C6H6N4O2 (P-1, triclinic), +1% biaxial strain parallel to (100) by HISS → calculated smallest direct gap 4.704 eV
C9H14I6N2O4 (P21, monoclinic) by HSE06+D3(BJ) → calculated smallest direct gap 3.207 eV
C3H6O (P21/c), at 6 GPa by PBE0-1/3 → calculated smallest direct gap 6.863 eV
2H-copper aluminum oxide (P63/mmc, hexagonal), +1.5% biaxial strain parallel to (10-10) by SCAN+rVV10 → calculated smallest direct gap 2.780 eV
PbRuO3 (P21/m, monoclinic) by LDA → calculated smallest direct gap 0.611 eV
SrCaZnP2 (Cmc21, orthorhombic), -3% biaxial strain parallel to (001) by HSE06 → calculated smallest direct gap 1.828 eV, energy relative to the unstrained cell 16.43 meV/atom, mean in-plane stress, positive in tension -3.778 GPa
C8H6Se2 (P21/c), on the lattice of C8H6S2 by evGW@r²SCAN → calculated smallest direct gap 4.432 eV
InGa6P7 (R3, rhombohedral) by HISS → calculated smallest direct gap 2.931 eV, hole mass (harmonic mean over directions) 0.231 m_e